Calculated properties

* Al2CuGaLa [Imm2]: DFT-PBEsol (remark: without LO-TO splitting) maximum zone-center phonon frequency (no LO-TO splitting) 331 1/cm
* CoLa2NiO6 [R-3]: optB88-vdW magnetization M 0.22 μB/atom